First-principles data

When tetragonal Hf1 In1 Ir2 (I4/mmm, no. 139) is calculated with r2SCAN meta-GGA, the formation enthalpy is -0.76 eV atom⁻¹.

We ran r2SCAN+rVV10 with HSE06 band edges on the F-43m cadmium sulfide (110)/Pm-3m barium stannate (110) heterointerface, lattice match 3 and found that its valence-band edge of CdS above that of BaSnO3 is 1.23 eV and its conduction-band edge of CdS above that of BaSnO3 is 0.751 eV.

When an In0.3125Ga0.6875As0.25Sb0.75/aluminum antimonide heterostructure, strained to GaSb (001) is calculated with HSE06 + spin-orbit coupling, the conduction-band edge of AlSb above that of In0.3125Ga0.6875As0.25Sb0.75 is 0.798 eV, the valence-band edge of In0.3125Ga0.6875As0.25Sb0.75 above that of AlSb is 0.345 eV, the theoretical Eg(In0.3125Ga0.6875As0.25Sb0.75) is 0.313 eV and the theoretical Eg(AlSb) is 1.46 eV.

When a Fm-3m lead sulfide (110)/I41/amd scandium phosphate (100) junction is calculated with r2SCAN+rVV10, the work of separation is 0.739 J/m^2, the closest atomic contact across the interface is 2.35 angstrom and the dipole potential step across the interface is -0.930 eV.